| Compound | Symmetry | System | Theory | Strain energy per atom [meV/atom] | Uniaxial normal stress (compression negative) [GPa] |
|---|---|---|---|---|---|
| high-temperature clinoenstatite (MgSiO$_{3}$) | - | +1% uniaxial strain along [100] | PET-OMAD-S (machine-learned potential) | 0.425 | 1.234 |
| TiPtSi | F-43m | -0.5% uniaxial strain along [001] | CHGNet 0.3.0 (machine-learned potential) | -0.010 | 0.028 |